* rhombohedral LiSn₄Se₈ (space group R3̄m), (0001)-oriented surface: DFT (r2SCAN) surface formation energy 0.12 J m-2
* tetragonal LiBaTeF (space group P4/nmm), (103)-oriented surface: DFT (r2SCAN) surface formation energy 0.54 J m-2